Calculated properties

With r²SCAN, we obtain for hexagonal Y₆MnTe₂ (yttrium manganese telluride) (P-62m) a largest atom-resolved magnetic moment of 3.65 Bohr magnetons, a Js of 0.03 T, an absolute value of the spin polarization at EF of 19 % and an energy of the lowest non-ferromagnetic order relative to the ferromagnetic state of 43 meV per magnetic atom.